First-principles data

We ran DFT-r2SCAN on YAu₈Al₂ (C2/m, no. 12) and found that its 44 component of the elastic stiffness tensor in Voigt notation is 13.6 GPa, its 55 component of the elastic stiffness tensor in Voigt notation is 20.1 GPa, its 66 component of the elastic stiffness tensor in Voigt notation is 46.3 GPa, its 15 component of the elastic stiffness tensor in Voigt notation is 11.4 GPa, its 25 component of the elastic stiffness tensor in Voigt notation is 6.7 GPa and its 35 component of the elastic stiffness tensor in Voigt notation is 6.9 GPa. When WRu3 (I4/mmm) is calculated with DFT-r2SCAN, the 11 component of the elastic stiffness tensor in Voigt notation is 486 GPa, the 12 component of the elastic stiffness tensor in Voigt notation is 264 GPa, the 13 component of the elastic stiffness tensor in Voigt notation is 244 GPa, the 33 component of the elastic stiffness tensor in Voigt notation is 511 GPa, the 44 component of the elastic stiffness tensor in Voigt notation is 229 GPa and the 66 component of the elastic stiffness tensor in Voigt notation is 258 GPa. We ran DFT-r2SCAN on TaRh2 (Pnma) and found that its 44 component of the elastic stiffness tensor in Voigt notation is 72.2 GPa, its 55 component of the elastic stiffness tensor in Voigt notation is 43.3 GPa and its 66 component of the elastic stiffness tensor in Voigt notation is 96.7 GPa. When ScOBr (Pmmn) is calculated with r2SCAN+rVV10, the 44 component of the elastic stiffness tensor in Voigt notation is 9.2 GPa, the 55 component of the elastic stiffness tensor in Voigt notation is 14.3 GPa and the 66 component of the elastic stiffness tensor in Voigt notation is 57.6 GPa. When Zr₄Rh (I4/m, no. 87) is calculated with DFT-r2SCAN, the 11 component of the elastic stiffness tensor in Voigt notation is 164 GPa, the 12 component of the elastic stiffness tensor in Voigt notation is 89.3 GPa, the 13 component of the elastic stiffness tensor in Voigt notation is 82.0 GPa, the 33 component of the elastic stiffness tensor in Voigt notation is 181 GPa, the 44 component of the elastic stiffness tensor in Voigt notation is 45.0 GPa and the 66 component of the elastic stiffness tensor in Voigt notation is 44.2 GPa. When α-PbO2-type SnO2 (Pbcn) is calculated with DFT-r2SCAN, the 11 component of the elastic stiffness tensor in Voigt notation is 274 GPa, the 12 component of the elastic stiffness tensor in Voigt notation is 165 GPa, the 13 component of the elastic stiffness tensor in Voigt notation is 162 GPa, the 22 component of the elastic stiffness tensor in Voigt notation is 297 GPa, the 23 component of the elastic stiffness tensor in Voigt notation is 120 GPa and the 33 component of the elastic stiffness tensor in Voigt notation is 339 GPa. When Sc₄ZrPd (P4/mmm, no. 123) is calculated with DFT-r2SCAN, the 11 component of the elastic stiffness tensor in Voigt notation is 129 GPa, the 12 component of the elastic stiffness tensor in Voigt notation is 42.9 GPa, the 13 component of the elastic stiffness tensor in Voigt notation is 56.0 GPa, the 33 component of the elastic stiffness tensor in Voigt notation is 89.1 GPa, the 44 component of the elastic stiffness tensor in Voigt notation is 44.1 GPa and the 66 component of the elastic stiffness tensor in Voigt notation is 28.6 GPa. We ran DFT-r2SCAN on Ru₄RhAl₅ (P4/mmm, no. 123) and found that its 11 component of the elastic stiffness tensor in Voigt notation is 355 GPa, its 12 component of the elastic stiffness tensor in Voigt notation is 154 GPa, its 13 component of the elastic stiffness tensor in Voigt notation is 153 GPa, its 33 component of the elastic stiffness tensor in Voigt notation is 356 GPa, its 44 component of the elastic stiffness tensor in Voigt notation is 130 GPa and its 66 component of the elastic stiffness tensor in Voigt notation is 134 GPa. We ran DFT-r2SCAN on Ca₂Pt₂InGa₃ (Cm, no. 8) and found that its 11 component of the elastic stiffness tensor in Voigt notation is 96.9 GPa, its 12 component of the elastic stiffness tensor in Voigt notation is 55.3 GPa, its 13 component of the elastic stiffness tensor in Voigt notation is 35.3 GPa, its 22 component of the elastic stiffness tensor in Voigt notation is 153 GPa, its 23 component of the elastic stiffness tensor in Voigt notation is 83.8 GPa and its 33 component of the elastic stiffness tensor in Voigt notation is 100 GPa. When CuInTiSe₃ (Cmcm, no. 63) is calculated with DFT-r2SCAN, the 11 component of the elastic stiffness tensor in Voigt notation is 99.7 GPa, the 12 component of the elastic stiffness tensor in Voigt notation is 24.6 GPa, the 13 component of the elastic stiffness tensor in Voigt notation is 20.0 GPa, the 22 component of the elastic stiffness tensor in Voigt notation is 45.4 GPa, the 23 component of the elastic stiffness tensor in Voigt notation is 14.1 GPa and the 33 component of the elastic stiffness tensor in Voigt notation is 113 GPa. We ran r2SCAN+rVV10 on ZnGaAlTeSe3 (P1) and found that its 11 component of the elastic stiffness tensor in Voigt notation is 65.3 GPa, its 12 component of the elastic stiffness tensor in Voigt notation is 31.6 GPa, its 13 component of the elastic stiffness tensor in Voigt notation is 35.3 GPa, its 22 component of the elastic stiffness tensor in Voigt notation is 63.5 GPa, its 23 component of the elastic stiffness tensor in Voigt notation is 35.0 GPa and its 33 component of the elastic stiffness tensor in Voigt notation is 68.5 GPa. We ran DFT-r2SCAN on Nb₄ZnC₂ (Cmcm, no. 63) and found that its 11 component of the elastic stiffness tensor in Voigt notation is 359 GPa, its 12 component of the elastic stiffness tensor in Voigt notation is 169 GPa, its 13 component of the elastic stiffness tensor in Voigt notation is 149 GPa, its 22 component of the elastic stiffness tensor in Voigt notation is 302 GPa, its 23 component of the elastic stiffness tensor in Voigt notation is 166 GPa and its 33 component of the elastic stiffness tensor in Voigt notation is 347 GPa.